DFT results

hydroxylated monoclinic ZrO₂(1̄11) surface (4.5 bridging OH/nm²), surface Zr atom (bonded to 8 O; 1.9 Å below the adsorbate-free surface's top heavy atom) beside reacted SiH2Cl2 (split into SiH2 (on O) and 2 × Cl (on Zr)), θ = 0.75 nm⁻² / r2SCAN on r2SCAN+rVV10 geometries (remark: other products may be lower) / ground-state q_Bader(Zr): 2.66 e / Zr Bader charge (core-hole state, incl. hole charge): 2.71 e